PBE activation and segregation energies in a Korhonen-type stress, solute and void model gives Cu with 0.185% Zr, 75 nm grains and Σ5(310) boundaries a log10 of the lifetime in hours of 6.36.
GGA-PBE gives the (100) surface of antiperovskite Sr3SnO (space group Pm-3m) a surface energy of 0.73 J/m².